First-principles data

| compound | space group | system | method | electron affinity [eV] |
|---|---|---|---|---|
| K2Na2ThO4(001) slab | C2/m | 14.2 Å slab | r²SCAN+D3(BJ)-ATM | 0.7 |
| InGa2As2Sb(100) slab | Imm2 | 8.4 Å slab | PBEsol | 3.9 |
| ScWN3 | P21/m | (010) surface, 6.9 Å film | HSE06 | 2.6 |
| palladium monosulfide (PdS) | P4_2/mmc | (101) surface plane, 12.1 Å slab | HSE06 | 5.0 |
| Ba6Pd2Zn | - | (11-20) film, about 8 Å thick (on the ordered crystal's own axes), with Ca for the outermost Ba | HSE12+SOC | 2.4 |
| TlCO2H(001) slab | Pnna | 5.8 Å slab | r²SCAN+SOC | 3.5 |
| Lu2MoO6 | I-42m | (101) surface, 11.6 Å film | HSE06 | 2.8 |
| KMnVF6(11-20) slab | P312 | 8.2 Å slab | r²SCAN+rVV10 | 4.2 |